Calculated properties

## NaCa2InCl6 (space group R3)
TPSSh results
theoretical min. direct gap: 4.424 eV